When MgZnSi2N4 (space group Pc) is calculated with PBE+D3(BJ) (remark: doubtful: it includes the strain energy of another functional's geometry), the excess enthalpy over a mechanical mixture of Pna21 MgSiN2 and Pna21 ZnSiN2 is -3.905 meV per atom.